Calculated properties

Calculations on rhombohedral ordered CdS0.5Te0.5 (space group R-3m) with PET-OMAD-S (machine-learned potential) (remark: without LO-TO splitting) yield a highest optical phonon frequency at Γ of 237 cm-1.
Calculations on rhombohedral TiMoS4 (space group R3m) (fixed ZrMoS4 cell) with MS0 yield a density of states within about 0.2 eV of the Fermi energy of 0.362 states/eV per atom.